Calculated properties

BLYP gives MgTiPtIr (F-43m, No. 216) a density of states N(E) averaged over approximately E_F ± 0.2 eV of 0.689 states/eV per atom and a ⟨v_F⟩ of 4.158 10⁵ m/s.